Computed values

- bare monoclinic-phase HfO$_{2}$ ($\bar{1}$11) substrate, surface Hf atom (bonded to 6 O, and to N of the adsorbate; 1.3 Å below the adsorbate-free surface's top heavy atom; one of 3 alike) beside the adsorbed product of the step ZrCp(NMe2)3 → Zr(C5H5)(NMe2)2* + NMe2*, coverage 0.76 per nm²: r2SCAN ΔSCF on r2SCAN+rVV10 geometries (remark: its lab check passed, but had no case like this; its calibration, in a metal, may not carry over; the product may have lower forms; less sure for a transition metal in a compound) Hf 4f7/2 BE (vs. E$_{vac}$ of the adsorbate-free surface, one-point calibration to experiment) 21.54 eV